crystal; space group; system; functional; remark; result
a-SiO2 with a surface OH coverage of 4.1 per nm²; -; "reaction O-H* + Hf(NEtMe)4 → O-Hf(NEtMe)3* + HNEtMe (Hf(NEtMe)4 = tetrakis(ethylmethylamido)hafnium) at a full inhibitor layer of (dimethylamino)trimethylsilane (bound by SiMe3(NMe2) + H* → SiC3H9* + C2H7N; 2.8 per nm²), less one molecule per cell,, 1.45 nm² of surface per supercell"; r2SCAN+rVV10; "not checked against measurements; one patch of a glass that a learned potential made; the slab has a lower form"; "reaction energy to the adsorbed products, relative to the separated reactants -1.74 eV; ΔE, separated reactants → separated products -0.96 eV"
amorphous In-Ga-Zn-O (In:Ga:Zn = 1:4:1); -; "Zn atom (bonded to 4 O; to 5 O without the defect; 3.74 Å from the defect) at an O vacancy holding one H (charge +1; as H on metal; the missing O was bonded to 3 Ga; nearest metals Ga at 1.8 Å, Ga at 2.3 Å, Ga at 2.8 Å, Ga at 3.0 Å and Ga at 3.1 Å)"; r²SCAN; "not checked against measurements; a learned potential made the glass; without the cell's charged background, about 0.2 eV higher per unit of positive charge; with the core hole its sign may differ"; "ΔE_B(Zn 1s, initial state) with respect to the pristine-film Zn average -0.39 eV; defect-induced initial-state shift in the Zn 1s binding energy of the same atom 0.00 eV"
amorphous In-Ga oxide (In:Ga = 1:1); -; "In atom (bonded to 6 O; 2.70 Å from the defect) at interstitial H (charge +1; as a hydroxyl; nearest metals Ga at 2.4 Å, In at 2.7 Å, Ga at 3.0 Å, Ga at 3.0 Å and In at 3.1 Å)"; r²SCAN; "such values missed their lab check, which had only other elements; a learned potential made the glass"; "nuclear quadrupole interaction constant C_Q(¹¹⁵In) -207 MHz; electric field gradient asymmetry parameter 0.88"
4H-CSi; P6_3mc; Ca on the Si site (Ca_Si), at the k site of Si, total magnetic moment 2 μ_B for q = 0 and 1 μ_B for q = -1; DD-r2SCAN; "the spin is unsure; such values missed their lab check"; "vertical emission energy for radiative capture of an electron by the defect in charge state 0 1.81 eV; E_opt (vertical), electron photoionization to the conduction band from charge -1 2.65 eV; vertical emission energy for radiative hole capture at charge state -1 0.85 eV; vertical optical transition energy for hole ionization at q = 0 1.69 eV"
CHCHCHCO + O → CCHCHCO + OH reaction with all species adsorbed on Ru(0001); -; -; RPBE//rev-vdW-DF2; not checked against measurements; ΔE_rxn (species adsorbed separately) 0.33 eV
gas-phase ligand exchange Ru(CH3)Cp(CO)2 + AlH3 → RuH(CH3)(CO)2 + AlH2Cp; -; -; ωB97M-V//ωB97X-D3(BJ); not checked against measurements; "enthalpy change of the reaction at 298 K 146.0 kJ/mol; free enthalpy of reaction Δ_rG at 100 °C and 1 bar 122.5 kJ/mol; free enthalpy of reaction Δ_rG at 200 °C and 1 bar 116.1 kJ/mol; free enthalpy of reaction Δ_rG at 300 °C and 1 bar 109.7 kJ/mol; free enthalpy of reaction Δ_rG at 400 °C and 1 bar 103.2 kJ/mol"
bare Si(100), with buckled dimers (p(2×2)); -; "band of the antisymmetric C-H stretch of CH3 bonded to N (mixed with the antisymmetric C-H stretch of CH3 bonded to C; the higher in wavenumber of 2 such; 6 modes per cell) at the reacting site after the step Hf(NEtMe)4 → Hf(NEtMe)3* + NEtMe*, 1.2 nm² cell"; rev-vdW-DF2; the product may have lower forms; harmonic freq. (intensity-weighted avg.) 2981 cm⁻¹
SiCl2CH3* → CH3* + SiCl2* step on the Si-terminated ZrSi2(021) slab (bulk axes ordered c < a < b); -; -; rev-vdW-DF2; -; "length of the breaking C-Si bond in the transition state 2.11 Å; transition-state imaginary-mode wavenumber with immobile slab atoms, sign dropped 181 cm⁻¹; net Bader charge of the adsorbate at the transition state -0.65 e; ZPE difference between transition state and initial state -0.07 eV"
amorphous InGaZnO4 of low density (5.24 g/cm³); -; "Zn atom (neighbours O at 1.89, 1.93, 2.16 and 2.24 Å; nearest metal Ga at 2.70 Å; 2.95 Å from the defect) at an O vacancy (charge +2; the missing O was bonded to 1 In, 1 Ga and 1 Zn; nearest metals In at 2.5 Å, Zn at 2.7 Å, Ga at 2.8 Å, Zn at 3.0 Å and In at 3.1 Å)"; LAK ΔSCF on r2SCAN geometries; "not checked against measurements; a learned potential made the glass; without the cell's charged background, about 0.2 eV higher per unit of positive charge"; ΔBE(Zn 2p) relative to the Zn mean in the defect-free film 1.13 eV
restructured a-Si3N4 with NH2 and NH; -; one impact of a neutral 5 eV H atom, incident along the normal, on a line that passes 1.12 Å from N 4.2 Å below the top and 0.41 Å from Si 5.2 Å below the top, slab at 0 K, at the moment of the greatest force on the projectile; r2SCAN+rVV10 on r2SCAN geometries; "not checked against measurements; one trajectory, not a mean; a learned potential made the glass"; potential energy relative to the slab at rest and the projectile at infinity 3.68 eV
Au; Fm-3m; unsupported nanowire of diameter 1.47 nm with its axis along [111], made, longitudinal transport at 300 K, 69 atoms per period, from projections onto atom-centered spheres; r²SCAN; the k-mesh may miscount a channel; ballistic conductance projected onto the under-coordinated atoms, normalised to the total 59.0 %
(001) surface of rutile (P42/mnm) TiO2; -; bare, lowest termination found; r2SCAN+rVV10; not checked against measurements; surface energy 1.71 J/m²
clean Mo(110); -; "N atom (bonded to 2 C and Si, and to Mo of the surface; one of 2 alike) of intact adsorbed SiMe2(NMe2)2, areal coverage of 0.89 per square nanometer"; RPBE ΔSCF on r2SCAN+rVV10 geometries; "not checked against measurements; at best metastable, as a reacted form is lower"; N 1s core-level shift (CLS) referenced to N with 2 C and one Si as neighbors in the free SiMe2(NMe2)2 molecule, with the adsorbate-free substrate's work function added 0.71 eV
elementary reaction Ta(CH3C(CH2)CH3)I4* → TaI4* + CH3C(CH2)CH3* on the Al termination of Al3Ta(110); -; -; rev-vdW-DF2; this method puts whole depositions too far uphill; ΔE_rxn (species adsorbed separately) -1.12 eV
complexation reaction [In(C3H2O4)(H2O)4]⁺ + C3H2O4²⁻ → [In(C3H2O4)2(H2O)2]⁻ + 2 H2O in water; -; ligand, in any protonation state: malonate; ωB97M-V/C-PCM//B3LYP-D4 with no outer waters; "the same calculation in ωB97M-V/SMD missed its lab check; a structure keeps a stray imaginary mode"; log K for binding at 25 °C 28.6
cleavage of the Si–O bond by aqueous F⁻ in the Si(OSiH3)F2-OSiH3 cluster model of SiO2; -; 3 added explicit waters, c(etchant) = 1 mol/L, along the associative path; r2SCAN-D4/SMD//B3LYP-D4; this method missed its lab check; "free energy of the pre-reaction complex with respect to the isolated reactants at 25 °C 13.9 kJ/mol; Gibbs free energy of the first intermediate (adduct) relative to the separated reactants at 25 °C -10.1 kJ/mol; G_rel(TS2) at 25 °C (Si–O bond making, isolated reactants = 0) 11.2 kJ/mol; ΔG of the second intermediate vs. separated reactants (adduct, 25 °C) 3.4 kJ/mol; ΔG(separated reactants → TS3) at 25 °C with 3 H transfers in TS3 31.0 kJ/mol; free energy of adduct intermediate IM3 with respect to the isolated reactants at 25 °C 27.0 kJ/mol"
SiCl3OCH(CH3)2 adsorbed on the Si/Ti-terminated Ti5Si3(0001) surface; -; -; rev-vdW-DF2; "this method missed its lab check on binding energies; the program warned about an electronic state; some starts fell apart, so it may be short-lived"; "free energy of adsorption with harmonic vibrational contributions at 200 °C and 10 Pa -1.18 eV; free energy of adsorption with harmonic vibrational contributions at 300 °C and 10 Pa -0.90 eV; free energy of adsorption with harmonic vibrational contributions at 400 °C and 10 Pa -0.63 eV"
NbAs; I41md; free-standing 1.77 nm thick (001) film, 12 atomic layers, unlike faces with the top one Nb-terminated, with 8.3 H atoms/nm² adsorbed in an ordered layer on the top face, 300 K, current along the more conductive in-plane <100> axis; RPBE on rescaled r2SCAN geometries; "not checked against measurements; functionals differ widely on its moments"; "ballistic conductance normalised to width 7.78 G₀/nm; Sharvin conductance per unit area 0.339 ×10¹⁵ S/m²; ballistic conductance per area normalized to the bulk value 6.33; bulk-normalized conductivity (CRTA, same τ as bulk) 4.76; ballistic conductance ratio G/G_clean (same crystallographic direction) 1.31"
the aqueous cleavage of the Si-C bond of SiF3-CH3 (a cluster model of a low-k organosilicate) by OH⁻ with N(CH3)4⁺; -; 3 further explicit waters, etchant at 1 mol/L, its parts already together, associative path; ωB97M-V/SMD//B3LYP-D4; "this method missed its lab check; the change with temperature is unreliable"; "effective activation Gibbs energy at 80 °C (maximum rise above the lowest preceding minimum, reactants included) 147.7 kJ/mol; log10 of the per-bond transition state theory rate in s⁻¹ at 80 °C with 1 M preformed etchant complex -9.0"
calcium-doped Hf0.5Zr0.5O2, antipolar orthorhombic phase (Pbca), 3.12% of cation sites doped, 1.56% of oxygen sites vacant as compensation; -; relaxed lattice parameters and positions (zero stress), one Zr16Hf15CaO63 SQS, no configurational averaging; HSE06 on r2SCAN+rVV10 geometries; not checked against measurements; calculated E_g (counting any defect levels) 5.4 eV
wurtzite GaN, 180° domain wall, (10-10) wall plane; -; (10-10) inversion domain boundary, IDB* structure, ε_xx = ε_yy = +5% with z ∥ c; LDA on r2SCAN+rVV10 geometries; not checked against measurements; "domain wall energy density 253.5 mJ/m²; barrier to domain-wall propagation by one step, whole wall moving together 391.4 mJ/m²"
the aqueous cleavage of the Ga-O bond of Ga(OH)2(H2O)-OIn(OH)2(H2O) (a cluster model of an oxide of In, Ga, Zn or Sn, such as IGZO or ITO) by F⁻; -; 3 further explicit waters, etchant at 1 mol/L, a path on which the metal first binds the new group; r2SCAN-D4/SMD//B3LYP-D4; "this method missed its lab check; includes the metal's uptake of water; the metal may hold too few waters; forms with a further bridge, which can be much lower, were left out"; "free energy of the pre-reaction complex with respect to the isolated reactants at 25 °C -36.7 kJ/mol; activation free energy from the separated reactants to the first transition state (Ga–F bond formation) at 25 °C -11.2 kJ/mol; Gibbs free energy change from the separated reactants to the bond-intact intermediate bearing a new non-water ligand on the metal center at 25 °C -37.9 kJ/mol; G_rel(TS2) at 25 °C (Ga–O bond rupture, isolated reactants = 0) -15.6 kJ/mol; product-complex free energy at 25 °C, referenced to the free reactants -24.3 kJ/mol"
W on In's site with added H near the interface of amorphous Al2O3 on bixbyite In2O3(001); -; 6.6 Å into the bixbyite In2O3 from interface 1; HSE06; "one site in one model; the passivant doesn't stay bonded at the defect; not checked against measurements"; "H binding energy at fixed charge state q = +3 (free-atom reference, positive = bound) 2.30 eV; H binding energy at fixed charge state q = +2 (free-atom reference, positive = bound) 1.58 eV; H removal energy referenced to the free atom at E_F = E_v + E_g of bixbyite In2O3 (positive if bound) 2.27 eV"
Gd-doped m-ZrO2 (P21/c), 12.5 cat% Gd, with 3.12% compensating O vacancies; -; relaxed lattice parameters and positions (zero stress), one Zr28Gd4O62 SQS, no configurational averaging; r²SCAN; "not checked against measurements; 4f levels left out"; calculated E_g (counting any defect levels) 4.0 eV